Computed values

formula & space group & system & functional & remark & result \\
\hline
rhombohedral BiFeO3 & R3c & neutral Bi-on-Fe antisite, 30-atom cell & PBE & - & average outward breathing displacement of the defect's nearest neighbours 0.243 Å; greatest distance moved by any host atom 0.297 Å \\
BC3Nb6 & C2, no. 5 & neutral vacant C site (next to 1 B), 30-atom cell, from the pure elements & MACE-MPA-0 (machine-learned potential) & - & formation energy 1.02 eV \\
MoS3TeW & P3m1, no. 156 & neutral vacant Te site (next to 3 Mo), 36-atom cell & LDA & - & calculated energy separation between the highest filled and lowest empty states 0.000 eV \\
(11-20) AlCu surface & R-3m, no. 166 & 9.6 Å film & PBEsol & - & density of states N(E) averaged over approximately E_F ± 0.2 eV 0.375 states/eV per atom \\
S4SnZr & P2/m, no. 10 & sheet, 3 layers & PBE+D3(BJ) & - & ionization energy 6.54 eV \\
RuCo4 & C2/m & (001) surface, 15.8 Å film & PBEsol & - & density of states N(E) averaged over approximately E_F ± 0.2 eV 1.492 states/eV per atom; spin polarization P close to the Fermi level -26.30 %; largest local magnetic moment (spin contribution) 1.655 μ_B \\
Cd2O4Si & Pbam, no. 55 & - & PBE & - & cell parameter a 5.490 Å; cell parameter along the b axis 9.742 Å; cell parameter along the c axis 2.948 Å; density 6.675 g/cm3; average nearest-neighbor distance 1.960 Å; shortest nearest-neighbor distance 1.775 Å \\
Mg2O4SnZn & P4/mmm, no. 123 & - & MACE-MPA-0 (machine-learned potential) & - & G_H 38.39 GPa; E_Hill 105.4 GPa; maximum zone-centre phonon frequency ω_max of the modelled cell 324.2 cm^-1 \\
(001) Al4Ni3 surface & C2/m, no. 12 & 13.7 Å film & r²SCAN & doubtful & density of states N(E) averaged over approximately E_F ± 0.2 eV 0.491 states/eV per atom \\
In2Al4AsP5 & P3m1 & - & PET-OMat-S (machine-learned potential) & - & bulk modulus K 71 GPa \\
C14 SrMg2 & P63/mmc & - & PBE & - & density of states N(E) averaged over approximately E_F ± 0.4 eV 0.763 states/eV per atom \\
(11-20) rhombohedral GeTe surface & - & 8.5 Å film & PBE & - & surface energy σ 0.22 J m⁻² \\
As2Fe2Rb & I4/mmm, no. 139 & - & PBE & - & density of states N(E) averaged over approximately E_F ± 0.2 eV 0.789 states/eV per atom; spin polarization P close to the Fermi level -63.58 %; largest local magnetic moment (spin contribution) 0.960 μ_B \\
CdSe & Fm-3m & - & PBE+D3(BJ) & - & mean Fermi velocity ⟨v_F⟩ 4.265 10⁵ m/s \\
Al3GaIn2N6 & Cm, no. 8 & - & PBE & - & mean atomic volume 12.4 Å^3/atom \\
Al2TaNbO8 & Cm & Cd substituting for Al (site 1 of 2), 1 in 6 & PBE & - & cell spin magnetic moment 1 μ_B; largest local magnetic moment (spin contribution) 0.350 μ_B \\
B2 FeTi & - & Pt-for-Fe substitution, 1 in 16 & LDA & doubtful & density of states N(E) averaged over approximately E_F ± 0.4 eV 0.538 states/eV per atom \\
(0001) CoFe4 surface & R-3m, no. 166 & 12.3 Å film & PBEsol & - & net spin moment 2.44 μB per atom \\
(111) vacancy-ordered double perovskite Cl6Cs2Te surface & Fm-3m, no. 225 & 18.1 Å film & r²SCAN & - & E_vac − E_CBM 3.28 eV \\
(110) Co3Mn surface & Pmmm, no. 47 & 8.1 Å film & MEAM (force field) & - & surface energy σ 1.74 J m⁻² \\
MgCdSn2P4 & I-4 & Sb substituting for Cd, 1 in 4 & PBEsol & - & substitution energy 2.29 eV \\
Al2GaInSe6 & Cm, no. 8 & sheet, 1 layer & PBE+D3 & doubtful & E_vac − E_CBM 5.28 eV \\
Mg2ZnSi3N6 & Cm & (010) surface, 9.2 Å film & PBE & - & E_vac − E_CBM 3.40 eV \\
HfO8Ti2Zr & Pmm2, no. 25 & P-for-O substitution (site 4 of 8), 1 in 16 & PBE & - & cell spin magnetic moment 1 μ_B; largest local magnetic moment (spin contribution) 0.453 μ_B \\
(100) CoGePd surface & P4/nmm, no. 129 & 3.6 Å film & PBEsol & - & average nearest-neighbor distance 2.414 Å; vertical distance between the film's topmost and bottommost nuclei 2.248 Å; shortest nearest-neighbor distance 2.311 Å \\
SnSiO4 & P-421m & Ti substituting for Sn, 1 in 4 & PBE & doubtful: it includes the strain energy of another functional's geometry & substitution energy -4.18 eV \\
CGe3 & P3m1, no. 156 & Si-for-Ge substitution (site 6 of 6), 1 in 24 & LDA & doubtful: it includes the strain energy of another functional's geometry & substitution energy -0.14 eV \\
NiCuAl3 & P-3m1 & - & r²SCAN & - & calculated band gap 0.00 eV \\
NaCrSe2 & R-3m & - & PBEsol & - & formation enthalpy -0.77 eV atom⁻¹ \\
Co2PtPdSi2 & P-4m2 & Cu substituting for Co (site 2 of 2), 12.5% Cu & PBE & - & cell parameter a 3.911 Å; cell parameter along the c axis 5.481 Å; average nearest-neighbor distance at the 4-coordinate dopant site 2.373 Å; ΔV_atom/V_atom 0.782 % \\
(010) TaV2W3 surface & Cmmm, no. 65 & 4.4 Å film & LDA & - & average nearest-neighbor distance 2.539 Å; vertical distance between the film's topmost and bottommost nuclei 2.232 Å; shortest nearest-neighbor distance 2.484 Å \\
ordered Ge0.75Si0.25O2 & P2/m, no. 10 & - & optB88-vdW & doubtful: it includes the strain energy of another functional's geometry & formation enthalpy -1.90 eV atom⁻¹ \\